Simulation summary

## TaSr3N3 in #63
PBEsol results
mean atomic volume: 19.6 Å³ per atom

## ZnCu4Mg in #216
r²SCAN results
D_calc: 7.125 g/cm3
mean distance to the closest neighbouring atom: 2.557 Å
cell parameter a: 6.844 Å
average Zn-site bond length (16 nearest neighbors): 2.869 Å

## Al2Cu2S2TeSe in #1
PBEsol results
remark: doubtful
average electronic part of the relative permittivity: 8.254
long-wavelength index of refraction (isotropic average): 2.873

## AuVZr2N in #123
PBEsol results
cell parameter a: 4.471 Å
c-axis length: 3.863 Å
D_calc: 9.556 g/cm3
mean distance to the closest neighbouring atom: 2.258 Å

## InB2P2Sb in P3m1
PBEsol results
elastic-constant Debye temperature TD: 388.1 K

## Cd3HgSSe3 in #8
HSE06 results
ω_max(Γ) of the simulation cell: 259.8 cm^-1

## Pb3Zn2S3Te2 in R3m
MACE-MPA-0 (machine-learned potential) results
mean atomic volume: 26.8 Å³ per atom

## TiSi2C3 in #156, keeping the TaSi2C3 lattice
r²SCAN results
remark: without LO-TO splitting
maximum zone-center phonon frequency (no LO-TO splitting): 788 cm^-1

## In3AlNP3 in #8, sheared by +2.4% between the [100] and [010] axes
HSE06 results
calculated electronic band gap: 0.49 eV

## Al3GaBAs5 in #160, +0.75% (0001) biaxial strain
r²SCAN results
lowest optical-branch frequency at the BZ center (negative for an imaginary mode): 50.99 cm^-1

## ZrN in #189
r²SCAN results
remark: without LO-TO splitting
maximum zone-center phonon frequency (no LO-TO splitting): 685 cm^-1

## L10 AuCu in P4/mmm, +1% uniaxial strain along [100]
HSE06 results
remark: without LO-TO splitting
maximum zone-center phonon frequency (no LO-TO splitting): 183 cm^-1